Simulation summary

Si in Fd-3m (under a constant hydrostatic pressure of 8 GPa, in tension along [111], other stresses relaxed, stress and strain counted from the hydrostatic state) was studied in HSE06 on r2SCAN geometries (remark: on a coarse k-mesh that may miss the band edges), where its Eg at the highest stress reached with r2SCAN equals 0.00 eV.